{"compound": "H-covered Ge(001)-2×1", "system": "reaction GeH4(g) + H* → GeH3* + H2(g) (exchange with a surface group; the molecule's Ge atom gives one of its own H atoms to the leaving group, and takes the surface's) at a surface Ge atom, 2.56 nm² cell", "method": "transition-state theory on RPBE//r2SCAN+rVV10", "remark": "not checked against measurements; a lower path may exist", "log₁₀ of the rate of crossing the barrier from the gas, per free site, in s⁻¹, at p = 1 Torr and T = 300 °C": -14.4, "log₁₀ of the rate of crossing the barrier from the gas, per free site, in s⁻¹, at p = 1 Torr and T = 400 °C": -11.5, "log₁₀ of the rate of crossing the barrier from the gas, per free site, in s⁻¹, at p = 1 Torr and T = 500 °C": -9.3}
{"compound": "H-covered Si(001)-2×1 with rebonded SB steps", "system": "reaction GeH4(g) + H* → GeH3* + H2(g) (exchange with a surface group; the molecule's Ge atom gives one of its own H atoms to the leaving group, and takes the surface's) at a surface Si atom that is rebonded to a step, 4.73 nm² cell", "method": "transition-state theory on rev-vdW-DF2//r2SCAN+rVV10", "remark": "not checked against measurements", "log₁₀ of the rate of crossing the barrier from the gas, per free site, in s⁻¹, at p = 1 Torr and T = 400 °C": -7.7, "log₁₀ of the rate of crossing the barrier from the gas, per free site, in s⁻¹, at p = 1 Torr and T = 600 °C": -4.7, "log₁₀ of the rate of crossing the barrier from the gas, per free site, in s⁻¹, at p = 1 Torr and T = 800 °C": -2.8, "log₁₀ of the rate of crossing the barrier from the gas, per free site, in s⁻¹, at p = 1 Torr and T = 1000 °C": -1.4, "log10(k/s⁻¹) from the adsorbed state at 400 °C": -0.2}
{"compound": "clean GaN(000-1)-(2×2) surface with Ga adatoms", "system": "reaction CH4(g) → CH3* + H* (dissociative adsorption; CH3 goes to the Ga adatom and H to the N rest atom) at an adatom and the nearest rest atom (bare Ga and bare N), 1.05 nm² simulation cell", "method": "transition-state theory on HSE06-D3(BJ)//r2SCAN+rVV10", "remark": "r2SCAN+rVV10 missed its lab check on barriers", "log₁₀ of the rate of crossing the barrier from the gas, per free site, in s⁻¹, at p = 1 Torr and T = 700 °C": -0.1, "log₁₀ of the rate of crossing the barrier from the gas, per free site, in s⁻¹, at p = 1 Torr and T = 900 °C": 0.6, "log₁₀ of the rate of crossing the barrier from the gas, per free site, in s⁻¹, at p = 1 Torr and T = 1100 °C": 1.1}
{"compound": "α-cristobalite SiO₂(101) terminated by 4.9 non-geminal single silanol groups per nm²", "system": "reaction O-H* + AlMe3 → O-AlMe2* + CH4 (first ligand exchange), 1.63 nm² simulation cell", "method": "transition-state theory on ωB97M-V//r2SCAN+rVV10", "remark": "r2SCAN+rVV10 missed its lab check on barriers", "log₁₀ of the rate of crossing the barrier from the gas, per free site, in s⁻¹, at p = 1 Torr and T = 200 °C": 4.4, "log₁₀ of the rate of crossing the barrier from the gas, per free site, in s⁻¹, at p = 1 Torr and T = 300 °C": 3.6, "log₁₀ of the rate of crossing the barrier from the gas, per free site, in s⁻¹, at p = 1 Torr and T = 400 °C": 3.0, "log10(k/s⁻¹) from the adsorbed state at 100 °C": 6.0, "log10(k/s⁻¹) from the adsorbed state at 200 °C": 7.5, "log10(k/s⁻¹) from the adsorbed state at 300 °C": 8.5}